crystal, space group, method, result
Ba2Pt4AgSb3, "P-4m2, No. 115", DFT (r2SCAN), interband contribution to ε2 at 3 eV 8.2; interband contribution to ε2 at 5 eV 6.3
Hf6CuSb2, P-62m, DFT (r2SCAN), interband contribution to ε2 at 3 eV 13; interband contribution to ε2 at 5 eV 11
Y2ScPd9, "P4/mmm, No. 123", DFT (r2SCAN), interband contribution to ε2 at 0.5 eV 3.7; interband contribution to ε2 at 0.75 eV 2.0; interband contribution to ε2 at 1 eV 13; interband contribution to ε2 at 1.25 eV 8.0; interband contribution to ε2 at 1.5 eV 7.5; interband contribution to ε2 at 2 eV 17
TiTa2V2B6, "Cmmm, No. 65", DFT (r2SCAN), interband contribution to ε2 at 0.5 eV 71; interband contribution to ε2 at 0.75 eV 56; interband contribution to ε2 at 1 eV 43; interband contribution to ε2 at 1.25 eV 33; interband contribution to ε2 at 1.5 eV 28; interband contribution to ε2 at 2 eV 19